Computed values

DFT (r2SCAN) run on WCoSi (Pnma) finished: shear modulus = 134 GPa, Young's modulus = 346 GPa
r2SCAN+rVV10 run on Ta4BTe8 (Pbam), interstitial sulfur atom (remark: with the framework broken) finished: binding energy of one added S atom = 0.20 eV
hybrid DFT (HSE06) run on InSiSe3 (P-31m) finished: calculated least direct gap = 2.10 eV, calculated band gap with spin-orbit coupling = 1.72 eV
hybrid DFT (HSE06) run on Nd2O2(O2) (C2/m) (remark: 4f moments left out) finished: net magnetic moment = 0.00 μB/atom
DFT (r2SCAN) run on LiMoO2(AsO4) (Pna2_1) finished: electron self-trapping energy = 0.57 eV, depth of the self-trapped electron's level = 1.34 eV
DFT (r2SCAN) run on TaBe2(111) (Fd-3m) finished: adsorption energy of H by r2SCAN = -1.01 eV, adsorption energy of OH by r2SCAN = -1.854 eV, adsorption energy of H less that of OH by r2SCAN = 0.84 eV
r2SCAN+U run on Cu23PdO24 (P-1) finished: bulk modulus = 156 GPa
DFT (r2SCAN) run on Mg2RhCu3(01-12) (R-3m) finished: work function = 4.06 eV
DFT (r2SCAN) run on VFe3Si2 (P-3m1) finished: net magnetic moment = 0.00 μB/atom
DFT (r2SCAN) run on LaMg2Pd (Cmcm), neutral vacancy on the palladium sublattice, under palladium-rich conditions finished: formation energy = 2.26 eV
the study of a molecule's splitting in DFT (r2SCAN, on a path from the gas that only a learned potential relaxed) run on Sc3NiGe2 (Pnma), (101) surface (remark: on (101)) finished: barrier to splitting gaseous H2 in r2SCAN = 0 eV
DFT (r2SCAN) run on Nb48FeSi15 (P1) (remark: the magnetic order is undecided) finished: largest atomic moment = 1.94 μB, magnetisation = 0.00 T, size of the spin polarisation at Fermi level = 0.00 %, lead of parallel spins over the best other order = -2 meV per magnetic atom
r2SCANh run on BiNb3O9 (P2_1/m) finished: calculated least direct gap = 3.34 eV, calculated band gap with spin-orbit coupling = 3.28 eV, density = 6.32 g/cm³, energy above competing phases = 16 meV/atom
DFT-PBEsol run on Ta2CuGa3(20-21) (P6_3/mmc) finished: surface energy = 1.86 J/m2
DFT (r2SCAN) run on Sm3Rh2Ge3 (Cmcm) finished: formation energy = -0.99 eV/atom
hybrid DFT (HSE06) run on Na2ZrTe3 (C2/m) finished: calculated band gap = 1.34 eV
DFT (r2SCAN) run on V64AgAl31C32 (P-6m2) finished: formation energy = -0.58 eV/atom
hybrid DFT (HSE06) run on CdS2O7 (P21/c) finished: calculated least direct gap = 6.34 eV
r2SCAN+rVV10 run on Tl2Ti4O9 (C2/m) finished: net magnetic moment = 0.00 μB/atom
DFT (r2SCAN) run on GdIr2B2 (Fddd) finished: net magnetic moment = 1.47 μB/atom
r2SCAN+U run on Nd8Cr7RuO24 (P-1) finished: formation energy = -3.06 eV/atom
DFT (r2SCAN) run on beta-Gd2B4O9 finished: density = 5.87 g/cm³, energy above competing phases = -4 meV/atom, cohesive energy = 6.96 eV/atom
QSGW with the vertex run on Rb2O2 (Immm) finished: band gap by QSGW with the vertex = 5.49 eV, least direct gap by QSGW with the vertex = 5.61 eV
r2SCAN+rVV10 run on PdAu(10-11) (R-3m) finished: surface energy = 1.86 J/m2
HSEsol run on Cs16Ag7Nd8VBr48 (I4/mmm) (remark: 4f moments left out; the magnetic order is undecided) finished: largest atomic moment = 3.08 μB, magnetisation = 0.02 T
DFT (r2SCAN) run on Hg12Cd11AuO24 (C2/m) finished: volume = 15.7 Å³/atom
DFT (r2SCAN) run on SrYIn(10-12) (P6_3/mmc) finished: adsorption energy of whole N2 in r2SCAN = -2.62 eV
DFT (r2SCAN) run on AcMg3Zn2 (P6/mmm) finished: density = 5.05 g/cm³, energy above competing phases = 13 meV/atom, cohesive energy = 2.13 eV/atom, states at Fermi level = 0.43 per eV per atom
DFT (r2SCAN) run on Zr4N3 (C2/m), interstitial iron atom finished: binding energy of one added Fe atom = -3.02 eV, volume that one added Fe atom takes up = 11.4 Å³, change of the cell's net moment with one Fe atom added = 0.00 μB
RPBE run on Ru2Rh (Cmcm) finished: adsorption energy of H by RPBE = -0.443 eV
DFT (r2SCAN) run on YMo2Fe5Co5 (P-1) finished: formation energy = 0.01 eV/atom
DFT (r2SCAN) run on AgHg2BSe4 (I-4) finished: volume = 24.1 Å³/atom